Simulation summary

interstitial H near the interface of SiO2 on relaxed Si0.25Ge0.75(001), d = 1.0 Å into a-SiO2 (interface 2), coordination 1 Ge + 1 Si for charge +1 and 1 Si for charge -1 by HISS (remark: one site in one model; a metastable level in HSE06; its depth differs with its charge; the same calculation in HSE06 missed its lab check) => (0/-1) charge transition level above the VBM of Si0.25Ge0.75 0.68 eV
metathesis reaction SiHCl(CH3)2 + AlH3 → SiH2ClCH3 + AlH2(CH3) in the gas phase by ωB97M-V//ωB97X-D3(BJ) (remark: not checked against measurements) => enthalpy of activation at 298 K (singlet pathway, from separated reactants) 81.2 kJ mol⁻¹
amorphous Ga-Zn-O with Ga:Zn = 1:2, Zn atom (bonded to 4 O; 3.65 Å from the defect) at an O vacancy (charge 0; the missing O was bonded to 2 Ga and 2 Zn; nearest metals Ga at 1.5 Å, Zn at 1.5 Å, Ga at 1.9 Å, Zn at 2.9 Å and Ga at 3.5 Å) by r²SCAN (remark: such values missed their lab check; a learned potential made the glass) => ⁶⁷Zn quadrupolar coupling constant C_Q -24.5 MHz, electric field gradient asymmetry parameter 0.82
uncovered (0001) face of titanium, N atom (in C4H10NSi; bonded to 2 C and Si) of reacted SiMe2(NMe2)2 (split into C4H10NSi (on Ti), 2 × H (on Ti) and C2H6N (on Ti)), adsorbate coverage of 0.84 per nm² by PBEsol ΔSCF on r2SCAN+rVV10 geometries (remark: its lab check passed, but had no case like this; other products may be lower; the hole is probably overscreened in this small cell) => N 1s binding energy (referenced to the Fermi level, calibrated to one measured line) 399.00 eV
clean Nb(110) single-crystal surface, ordered monolayer of the amine C12H27N (R-NH2 → RNH2*, R = dodecyl) by optB88-vdW on rev-vdW-DF2 geometries (remark: not checked against measurements; a small difference, which magnifies errors) => incremental reaction energy per added molecule (3.72 → 4.34 nm⁻², negative if exothermic) -1.8 eV, incremental reaction energy per added molecule (4.34 → 5.21 nm⁻², negative if exothermic) -2.2 eV
surface reaction CH4_ads → CH3_ads + H_ads on single-crystal Ir(100) by rev-vdW-DF2 (remark: not checked against measurements) => energy of reaction with all species adsorbed separately -0.41 eV
Si0.5Ge0.5(100)-(2×1), with one Cl on each dimer atom, etch step (*Ge)(*Si)GeCl2 + Cl(g) → (*Ge)GeCl3 + *Si• (Cl• breaking the Ge-Si back bond, from the Ge side; once the site has reacted with 1 Cl2), at a site where one Ge atom starts bonded to Cl at 2.18, Cl at 2.27, Si at 2.44, Ge at 2.53 Å, 1.22 nm² cell by HSE06-D3(BJ)//r2SCAN+rVV10 with a CCSD(T) cluster correction (remark: not checked against measurements; includes the strain of a crowded layer; one random arrangement of the alloy; without the halogen atom's spin-orbit coupling) => E_ads of the reactant prior to reaction (more negative = stronger binding) -0.12 eV
O vacancy near the Ge(001)/GeO2 boundary (model no. 2), 1.5 Å into the Ge from interface 1, total charge 0, reaction: Ge-Ge + H2 → Ge-H + H-Ge by HISS (remark: one path at one site in one model; the products have a lower arrangement; not checked against measurements) => energy of the transition state relative to the final state 1.51 eV, energy of reaction (final minus initial state) 1.23 eV
HfO2:(Mg,Nb) in the polar Pca2₁ phase, on 3.12% and 6.25% of cation sites respectively, unstressed, a single quasi-random Hf29Nb2MgO64 supercell, uniform P reversal in which polar and spacer layers trade places by GGA-PBEsol (remark: the same calculation in r2SCAN+rVV10 missed its lab check; another path to the same state is lower; real films switch at far lower fields) => homogeneous-switching coercive field from the path's steepest slope, forward 14.4 MV/cm, theoretical intrinsic coercivity from the steepest slope of the polarization-reversal path, backward 14.4 MV/cm
clean Mo(110) single-crystal surface, ordered monolayer of the carboxylic acid C7H5F9O2 (R-COOH → RCOO* + ½ H2, R = 1H,1H,2H,2H-perfluorohexyl) by optB88-vdW on rev-vdW-DF2 geometries (remark: not checked against measurements; a small difference, which magnifies errors; at one density or more, a carboxylate has bent over, and binds through its carbon too) => incremental reaction energy per added molecule (2.38 → 2.86 nm⁻², negative if exothermic) -2.6 eV, incremental reaction energy per added molecule (2.86 → 3.58 nm⁻², negative if exothermic) -3.1 eV
fluorinated (-111)-oriented slab of monoclinic HfO2 with 18.3 × 10¹⁴ fluorine atoms per cm², reaction HfCl2* + 2 F* → Hf vacancy + HfF2Cl2(g) at a top Hf atom (originally bonded to 6 F; already out on the surface, 6.3 Å from its lattice site), on a reconstructed surface, cell area 1.31 nm² by r2SCAN+rVV10 (remark: not checked against measurements; the surface has many rebuilt forms, and lower ones may exist; the surface is metastable, as it has a lower form) => etch product desorption energy 2.50 eV
amorphous Ga-Zn-O with Ga:Zn = 2:1, Ga atom (bonded to 4 O; 3.96 Å from the defect) at interstitial H (charge +1; as a hydroxyl; nearest metals Ga at 2.3 Å, Ga at 2.6 Å, Ga at 2.7 Å, Ga at 3.1 Å and Ga at 3.3 Å) by LAK on r2SCAN geometries (remark: such values missed their lab check; a learned potential made the glass; includes a lasting rearrangement of the glass) => ⁷¹Ga C_Q -14.2 MHz